DFT results

Task: estimate the r2SCAN meta-GGA result for Mg2ZnS3 [#36] (anion: S).
Answer: reaction energy for hydrolysis to H2S -0.43 eV per H₂O